Formula, System, Theory, Remark, Result
adsorbed NH2NH on Mo(110) with preadsorbed O at 6.2 atoms/nm², surface cell area 1.12 nm², optB88-vdW//rev-vdW-DF2, the same calculation in rev-vdW-DF2 missed its lab check on clean surfaces, reaction energy of formation from gaseous NH3 and gaseous H2 -0.49 eV; ΔΔE_ads vs. clean surface (positive = weaker binding) -0.09 eV
F_O in low-density a-InGaZnO4 (5.53 g/cm³), "host O site (original neighbors: Ga 1.86 Å, Zn 1.96 Å, In 2.11 Å), Fermi level: CBM, references: 1/2 F2, 1/2 O2", DD-PBE0, a learned potential made the glass; not checked against measurements; one site in one model; includes a lasting rearrangement of the glass, E_f (q = -1) -0.69 eV
atomic H on Cp-precovered Ru(0001) (1.9 Cp/nm²), surface cell area 1.59 nm², optB88-vdW//rev-vdW-DF2, the same calculation in rev-vdW-DF2 missed its lab check on clean surfaces, formation energy referenced to gas-phase H2 -0.53 eV
CH2CHCH2_ads on iridium (111), -, r²SCAN+rVV10//rev-vdW-DF2, the same calculation in rev-vdW-DF2 missed its lab check, reaction energy of formation from gaseous CH4 and gaseous H2 1.66 eV